Simulation summary

Compound  System  Functional  Remark  Segregation energy at the most favourable site relative to the corresponding bulk RuAl site, negative if bound [eV]
RuAl (CsCl structure) Σ3 (111)[1-10] STGB containing Co substituted for Ru  segregant areal density 1.62 nm^-2  RPBE  not checked against measurements  -0.09